Crystal, Space group, System, Functional, Ionization energy [eV]
InGa4As5, I-4m2, "(100) surface, 8.1 Å film", r²SCAN, 5.11